DFT results

triclinic CrVF7 (P-1) was studied in r²SCAN+U+rVV10, where its density equals 3.52 g/cm³ and its energy above competing phases equals 8 meV/atom.